{"formula": "SbO(PO₄)", "sg": "C2/c, No. 15", "xc": "r2SCAN", "F_vib(50 K) [meV/atom]": 93, "F_vib(100 K) [meV/atom]": 92, "F_vib(200 K) [meV/atom]": 85, "F_vib(298 K) [meV/atom]": 72, "F_vib(600 K) [meV/atom]": 2, "F_vib(1000 K) [meV/atom]": -142}
{"formula": "ReTe2Cl12", "sg": "P-1", "xc": "r2SCAN+rVV10", "F_vib(50 K) [meV/atom]": 30, "F_vib(100 K) [meV/atom]": 24, "F_vib(200 K) [meV/atom]": 2, "F_vib(298 K) [meV/atom]": -32, "F_vib(600 K) [meV/atom]": -177, "F_vib(1000 K) [meV/atom]": -428}
{"formula": "Zr₂Ag", "sg": "I4/mmm, No. 139", "xc": "r2SCAN", "F_vib(50 K) [meV/atom]": 23, "F_vib(100 K) [meV/atom]": 18, "F_vib(200 K) [meV/atom]": -6, "F_vib(298 K) [meV/atom]": -42, "F_vib(600 K) [meV/atom]": -195, "F_vib(1000 K) [meV/atom]": -457}
{"formula": "NbS₄", "sg": "C2/c, No. 15", "xc": "r2SCAN+rVV10", "F_vib(50 K) [meV/atom]": 48, "F_vib(100 K) [meV/atom]": 46, "F_vib(200 K) [meV/atom]": 32, "F_vib(298 K) [meV/atom]": 10, "F_vib(600 K) [meV/atom]": -98, "F_vib(1000 K) [meV/atom]": -299}